DFT results

formula & symmetry & functional & volume-normalized absorption cross section of a small nanosphere in water (400–700 nm) [μm²/μm³] & volume-normalized absorption cross section of a small nanosphere in water (700–1350 nm) [μm²/μm³] \\
\hline
Sc2Zn & Pnma & r2SCAN & 18 & 5.0 \\
hexagonal zirconium(II) oxide & - & r2SCAN & 11 & 1.1 \\